First-principles data

At the hybrid DFT (HSE06) level, monoclinic NbOBr2 [#5] shows a theoretical E_g of 1.8 eV.

At the r²SCAN level, a 4H-SiC crystal grown in hydrogen (10^−1 bar, 1500 °C, anion share 0.1) with Al incorporated at 10^17.8 cm⁻³ and then heat-treated at 1200 °C (remark: hydrogen from H2 or its compound with the anion, whichever gives it the lower chemical potential; in holes, at the solubility limit) shows a common logarithm of the doping limit per cubic centimetre of 19.02.

At the DFT (PBE) level, the (10-12) surface of BaAlSi [P63/mmc] shows a γ_surf of 0.6 J m-2.

At the r²SCAN+rVV10 level, orthorhombic Cd4Te3Se [#25] shows a mean atomic volume of 33 Å³ per atom.